Computed values

H_i in a-InGaZnO<sub>4</sub> (quench rate 3 K/ps), mean value over the sites
functional: HSE06 (relaxed in HSE06) + transition-state theory with r2SCAN prefactors
remark: a learned potential made the glass; not checked against measurements; in r2SCAN it would probably ionise first at some sites
log10 hopping rate [s⁻¹], easiest (lowest-E<sub>a</sub>) H hop among metals, charge -1, 100 °C: 3.7
log10 hopping rate [s⁻¹], easiest (lowest-E<sub>a</sub>) H hop among metals, charge -1, 250 °C: 6.4
log10 hopping rate [s⁻¹], easiest (lowest-E<sub>a</sub>) H hop among metals, charge -1, 400 °C: 7.8

O-vacancy defect in an a-In-Zn-O film composition of In:Zn = 1:1 (atomic), mean value over the sites
functional: HISS + transition-state theory with r2SCAN prefactors
remark: a learned potential made the glass; not checked against measurements
log10(k/s⁻¹) for the lowest-barrier vacancy jump at 100 °C, q = +2: 4.2
log10(k/s⁻¹) for the lowest-barrier vacancy jump at 250 °C, q = +2: 6.5
log10(k/s⁻¹) for the lowest-barrier vacancy jump at 400 °C, q = +2: 8.0